Computed values

compound	method	remark	DC dielectric constant
non-crystalline 65.5HfO₂-21.2Al₂O₃-13.3BaO (mol%)	r2SCAN	a learned potential made the glass	14.5
non-crystalline Ge₂₀Se₅₅Te₂₅	r2SCAN	a learned potential made the glass	13.5